| Crystal | Space group | System | Functional | Density of states within about 0.2 eV of the Fermi level [states/eV per atom] | Mean Fermi velocity [10⁵ m/s] |
|---|---|---|---|---|---|
| PdAu | No. 166 | +2.25% biaxial strain in the (10-10) plane | revPBE | 0.633 | 5.257 |